compound & symmetry & system & theory & remark & result \\
\hline
HfTi$_{2}$Te$_{2}$Se$_{4}$ & C2/c, monoclinic & - & rev-vdW-DF2 & - & ΔH$_{f}$ -1.04 eV per atom \\
BaGaAl(11$\bar{2}$0) & P$\bar{6}$m2, hexagonal & thickness t = 17.7 Å & DFT-PBEsol & - & work function Φ 3.21 eV \\
InGa4As2Sb3 & Cm & P substituting for Sb (next to 4 Ga), 1 in 9 & DFT (LDA) & doubtful: it includes the strain energy of another functional's geometry & substitution energy -0.30 eV \\
Rh$_{2}$Pt(100) & Pnma, orthorhombic & thickness t = 5.4 Å & AM05 & - & work function Φ 4.73 eV \\
Hf$_{2}$IrAl$_{3}$ & R$\bar{3}$m, rhombohedral & neutral iridium vacancy (VIr), 24-atom simulation cell & DFT-r2SCAN & - & average outward breathing displacement of the defect's nearest neighbours -0.054 angstrom; max. displacement of host atoms 0.073 angstrom \\
TaW$_{3}$Se$_{7}$Te & P3m1, trigonal & sulfur atom occupying a tellurium lattice site (STe), 1 of 4 replaced & DFT-r2SCAN & - & N(E) within ~0.4 eV of E$_{F}$ 0.200 states/eV per atom \\
CaLa$_{4}$Se$_{5}$ & I4/m, tetragonal & - & DFT-PBEsol & - & N(E) within ~0.4 eV of E$_{F}$ 0.512 states/eV per atom \\
WMo$_{5}$N$_{6}$ & R32, rhombohedral & zirconium atom occupying a molybdenum lattice site (ZrMo) (site 1 of 3), 1 of 20 replaced & r²SCAN+SOC & doubtful: it includes the strain energy of another functional's geometry & substitution energy -3.15 eV \\
CuAlSTe(010) & Cc, monoclinic & thickness t = 15.9 Å & DFT-PBEsol & - & IP 5.28 eV \\
CuAg3Hg2Si2Se4Te4 & C2 & - & DFT-r2SCAN & - & median optical transition energy E$_{med}$ 3.648 eV; Cu$_{2}$HgSiSe$_{2}$Te$_{2}$–Ag$_{2}$HgSiSe$_{2}$Te$_{2}$ mixing energy (Aem2 endmembers as reference) -7.501 meV/atom \\
Sr$_{2}$Mg$_{4}$InGe$_{3}$ & P$\bar{4}$m2, tetragonal & neutral germanium on the magnesium site (GeMg) (site 2 of 3), vs. pure elements, 30 atoms/cell & r²SCAN+D3(BJ) & - & defect formation energy 1.26 eV \\
YCuO$_{3}$ & Pbcm, orthorhombic & nitrogen atom occupying an oxygen lattice site (NO) (next to 2 Cu), 1 of 24 replaced & DFT-HSE06 & - & substitution energy 4.30 eV \\
Ta$_{2}$Nb$_{2}$V$_{3}$C$_{7}$ & R$\bar{3}$m, rhombohedral & - & DFT-r2SCAN & - & lattice parameter a 3.083 angstrom; c lattice constant 52.30 angstrom \\
TaRuB & Pmma, orthorhombic & - & DFT-r2SCAN & - & lattice parameter a 10.79 angstrom; cell parameter along the b axis 3.198 angstrom; c lattice constant 6.309 angstrom \\
Ba$_{4}$As$_{2}$O(100) & I4mm, tetragonal & thickness t = 7.6 Å & DFT-r2SCAN & - & average nearest-neighbor distance 2.842 angstrom; vertical distance between the film's topmost and bottommost nuclei 5.810 angstrom; shortest interatomic distance 2.565 angstrom \\
Hf2SnS4Se2 & P3m1 & P substituting for S (site 4 of 4), 1 in 16 & DFT (LDA) & doubtful: the moment doesn't fit the electron count, so bands are partly filled on this k-mesh & net spin magnetic moment per cell 0.543 Bohr magnetons; highest spin moment of any atom 0.076 Bohr magnetons \\
Ti$_{4}$InGeC$_{2}$ & P$\bar{6}$m2, hexagonal & - & DFT-PBEsol & - & lowest q = 0 optical phonon frequency ν$_{opt}$ (minus sign if imaginary) 77.22 cm⁻¹ \\
CrGeO$_{4}$ & I4$_{1}$md, tetragonal & - & PET-OMat-S (machine-learned potential) & - & Voigt–Reuss–Hill shear modulus 101.8 GPa; Young's modulus (Voigt–Reuss–Hill average) 262.1 GPa; elastic tensor component C$_{11}$ 429.0 GPa; elastic tensor component C$_{12}$ 16.41 GPa; elastic tensor component C$_{13}$ 135.7 GPa; elastic tensor component C$_{33}$ 434.6 GPa \\
Ti$_{3}$TaGa$_{2}$N$_{2}$ & P3m1, trigonal & manganese atom occupying a titanium lattice site (MnTi) (site 2 of 3), 1 of 12 replaced & r²SCAN+rVV10 & - & N(E) within ~0.4 eV of E$_{F}$ 0.402 states/eV per atom; near-E$_{F}$ spin polarization -4.42 %; net spin magnetic moment per cell 3.105 Bohr magnetons; highest spin moment of any atom 3.450 Bohr magnetons \\
Cs$_{2}$MgSnTe$_{4}$(100) & I$\bar{4}$2m, tetragonal & thickness t = 13.6 Å & N12-SX & - & calculated lowest direct bandgap 2.232 eV \\
In$_{2}$Ga$_{3}$P$_{3}$As$_{2}$ & Cm, monoclinic & - & r²SCAN+D3(BJ) & - & calculated max. energy gap near E$_{F}$ 0.668 eV; calculated gap between the highest occupied and lowest unoccupied levels 0.668 eV \\
Ca3Pd2Au & P4/mmm & (110) surface, 9.9 Å film & DFT (LDA) & doubtful: it includes the strain energy of another functional's geometry & γ$_{surf}$ 0.82 J/m2 \\
Sr3CaGe2O8 & Amm2 & - & DFT-r2SCAN & - & Ca$_{2}$GeO$_{4}$–Sr$_{2}$GeO$_{4}$ mixing energy (I4/mmm endmembers as reference) 8.716 meV/atom \\
SnGe$_{9}$Si$_{2}$ & P$\bar{4}$m2, tetragonal & neutral fluorine in an interstitial position ($\mathrm{F_{i}}$), 48-atom simulation cell & DFT-r2SCAN & - & max. displacement of host atoms 0.061 angstrom \\